Calculated properties

r²SCAN+rVV10 predicts that non-crystalline Si–B–Al–O (13.4 at.% Si, 13.1 at.% B, 10.8 at.% Al and 62.7 at.% O) (remark: a learned potential made the glass) has a P-wave velocity V_P of 5.64 km/s and a S-wave velocity of 3.28 km/s.
r²SCAN+rVV10 predicts that amorphous Si55Ge34Ca11 oxide (remark: a learned potential made the glass; this method failed its lab check; its conductivities tend to be low) has a k_AF (T = 100 K) of 0.401 W/(m K), a k_AF (T = 150 K) of 0.528 W/(m K), a k_AF (T = 200 K) of 0.608 W/(m K), a k_AF (T = 250 K) of 0.663 W/(m K), a k_AF (T = 400 K) of 0.759 W/(m K) and a k_AF (T = 500 K) of 0.794 W/(m K).
r²SCAN+rVV10 predicts that amorphous Ge44As24Se32 (remark: a learned potential made the glass; this method failed its lab check; its conductivities tend to be low) has a k_AF (T = 100 K) of 0.191 W/(m K), a k_AF (T = 150 K) of 0.207 W/(m K), a k_AF (T = 200 K) of 0.213 W/(m K), a k_AF (T = 250 K) of 0.217 W/(m K), a k_AF (T = 400 K) of 0.221 W/(m K) and a k_AF (T = 500 K) of 0.222 W/(m K).
r²SCAN+rVV10 gives non-crystalline In–Sn–O (21 at.% In, 15.8 at.% Sn and 63.2 at.% O) (remark: a learned potential made the glass) a density of 6.740 g/cm3, a Young's modulus of 115.316 GPa, a mean number of nearest neighbours around a cation of 5.808, an average distance between bonded atoms of 2.121 angstrom and a per-atom formation energy of -1.771 eV/atom.